With LDA, we obtain for Au2Ni4MnMgN2 (space group I4/mmm) (biaxial ε_∥ = -3%, (100) plane) (remark: not the ground state) a magnetic moment per atom of 0.3 μB per atom.
With BLYP, we obtain for Co2Mo (space group Immm) (biaxial ε_∥ = +2%, (001) plane) a magnetic moment per atom of 0.4 μB per atom.